Computed values

Calculations on a complex of interstitial H and substitutional S on the O site (H_i–S_O) in monoclinic hafnium oxide (space group P21/c) (charge 0, spin 1/2, on the O site with 3 Hf at a mean 2.08 Å, about C1 symmetry, nucleus: O with 3 Hf at 2.05 to 2.11 Å and 1 H at 2.31 Å, 2.31 Å from the atom with the most spin) with r2SCAN on HSE06 geometries (remark: this charge is never the stable one) yield a ¹⁷O nuclear quadrupole coupling e²Qq/h of -0.77 MHz and a site spin magnetisation (Voronoi-cell integration) of 0.019 electrons.